Calculated properties

DFT-PBEsol predicts that Ni3Pt2Fe2 (Cmmm) (uniaxially strained by +1% along [100]) has a density of states within about 0.2 eV of the Fermi level of 1.135 states/eV per atom, a spin polarisation near the Fermi level of -53.81 %, a largest spin moment on one atom of 2.630 μB, an energy relative to the unstrained cell of 0.715 meV/atom and a uniaxial stress, positive in tension of 2.367 GPa.